DFT results

TiSiO<sub>4</sub> (F-43m, #216), (110) face, O-terminated, with TiSiO<sub>2</sub> beneath | r2SCAN | outer atoms move out from slab middle (O) -0.08 Å
B<sub>2</sub>S<sub>3</sub> (P2<sub>1</sub>/c, #14), (101) face, terminated by S (out of BS), with B (out of BS), S, BS, B<sub>4</sub>S<sub>6</sub>, BS, S, BS, BS and S beneath, from the bulk band edges | HSE06 | electron affinity 4.0 eV
cubic K3Sb (Fm-3m), Sb vacancy, in the growth that favours it most | r2SCAN+rVV10 with HSE06 band edges | formation energy with Fermi level in mid gap 0.58 eV
Ba<sub>3</sub>Al<sub>2</sub>F<sub>12</sub> (Pnnm, #58), Al<sub>i</sub> center | DD-RSH-CAM | transition level above valence band (0/-1) 10.62 eV | transition level below conduction band (0/-1) 2.37 eV | transition level above valence band (-1/-3) 10.75 eV | transition level below conduction band (-1/-3) 2.24 eV